polar orthorhombic (Pca21) Hf0.5Zr0.5O2 with Si on 6.25% of the cation sites, coherent with the (111) plane of the polar phase at -1% biaxial strain, in its own most stable orientation, one SQS supercell (Hf15Zr15Si2O64) by DFT (PBEsol) (remark: not checked against measurements) → pseudocubic short-axis length 4.983 angstrom, intermediate pseudo-cubic cell parameter 5.012 angstrom, longest pseudocubic axis 5.270 angstrom
monoclinic (P21/c) Hf0.5Zr0.5O2 with N on 1.56% of the anion sites and F on 1.56% of the anion sites, zero stress, one Hf16Zr16O62NF special quasirandom structure (SQS) by DFT-LDA (remark: not checked against measurements) → pseudocubic short-axis length 5.076 angstrom, intermediate pseudo-cubic cell parameter 5.158 angstrom, longest pseudocubic axis 5.237 angstrom
polar orthorhombic Hf0.5Zr0.5O2 (space group 29) with cation-site Sc at 6.25% and compensating O vacancies on 1.56% of the O sublattice, coherent with the (111) plane of the polar phase at -2% biaxial strain, in its own most stable orientation, one SQS supercell (Hf15Zr15Sc2O63) by DFT (r2SCAN) (remark: not checked against measurements) → pseudocubic short-axis length 5.023 angstrom, intermediate pseudo-cubic cell parameter 5.057 angstrom, longest pseudocubic axis 5.207 angstrom
tetragonal (P42/nmc) Hf0.5Zr0.5O2 with La on 3.12% of the cation sites, Y on 3.12% of the cation sites and compensating vacancies on 1.56% of the O sites, stress-free, one quasi-random Hf15Zr15LaYO63 cell by DFT (r2SCAN) (remark: not checked against measurements; the tetragonal cell is distorted, and is tetragonal only on average) → pseudocubic short-axis length 5.117 angstrom, intermediate pseudo-cubic cell parameter 5.119 angstrom, longest pseudocubic axis 5.211 angstrom
antipolar orthorhombic HfO2 (space group Pbca) in which gadolinium and cerium substitute for 12.5% and 6.25% of the cations, respectively, and 3.12% of the oxygen sites are left empty to compensate, zero stress, one Hf26Gd4Ce2O62 special quasirandom structure (SQS) by r2SCAN+rVV10 (remark: not checked against measurements) → pseudocubic short-axis length 5.105 angstrom, intermediate pseudo-cubic cell parameter 5.128 angstrom, longest pseudocubic axis 5.231 angstrom
non-polar orthorhombic (Pbcn) HfO2 with Sr on 3.12% of the cation sites and compensating vacancies on 1.56% of the O sites, clamped to the polar phase's (001) plane at -3% biaxial strain, in its own lowest orientation, one quasi-random Hf31SrO63 cell by r2SCAN+rVV10 (remark: not checked against measurements) → pseudocubic short-axis length 4.872 angstrom, intermediate pseudo-cubic cell parameter 5.086 angstrom, longest pseudocubic axis 5.762 angstrom
HfO2 in the centrosymmetric, antipolar orthorhombic Pbca structure, in-plane lattice fixed to the polar phase's (111) plane at 0% biaxial strain, most stable orientation of this phase by DFT-LDA (remark: not checked against measurements) → pseudocubic short-axis length 4.959 angstrom, intermediate pseudo-cubic cell parameter 5.000 angstrom, longest pseudocubic axis 5.179 angstrom
gadolinium and silicon co-doped monoclinic ZrO2 (P21/c) on 12.5% and 6.25% of cation sites respectively, with 3.12% of O sites vacant for charge compensation, zero stress, one Zr26Gd4Si2O62 special quasirandom structure (SQS) by r2SCAN+rVV10 (remark: not checked against measurements) → pseudocubic short-axis length 5.195 angstrom, intermediate pseudo-cubic cell parameter 5.216 angstrom, longest pseudocubic axis 5.340 angstrom
lanthanum and silicon co-doped monoclinic Hf0.5Zr0.5O2 (P21/c) on 12.5% and 6.25% of cation sites respectively, with 3.12% of O sites vacant for charge compensation, zero stress, one Hf13Zr13La4Si2O62 special quasirandom structure (SQS) by DFT (PBEsol) (remark: not checked against measurements) → pseudocubic short-axis length 5.202 angstrom, intermediate pseudo-cubic cell parameter 5.231 angstrom, longest pseudocubic axis 5.332 angstrom
monoclinic P21/c ZrO2 co-doped with Ga (3.12%) and Nb (3.12%) on the cation sublattice, zero stress, one Zr30GaNbO64 special quasirandom structure (SQS) by hybrid DFT (HSE06) (remark: not checked against measurements) → pseudocubic short-axis length 5.136 angstrom, intermediate pseudo-cubic cell parameter 5.174 angstrom, longest pseudocubic axis 5.326 angstrom
antipolar orthorhombic (Pbca) HfO2 with Al on 12.5% of the cation sites and F on 6.25% of the anion sites, stress-free, one quasi-random Hf28Al4O60F4 cell by DFT-LDA (remark: not checked against measurements) → pseudocubic short-axis length 4.939 angstrom, intermediate pseudo-cubic cell parameter 4.975 angstrom, longest pseudocubic axis 5.162 angstrom
monoclinic (P21/c) ZrO2 with S on 6.25% of the anion sites, Zr32O60S4 supercell, cell shape and volume relaxed to zero stress by hybrid DFT (HSE06) (remark: not checked against measurements) → pseudocubic short-axis length 5.206 angstrom, intermediate pseudo-cubic cell parameter 5.251 angstrom, longest pseudocubic axis 5.294 angstrom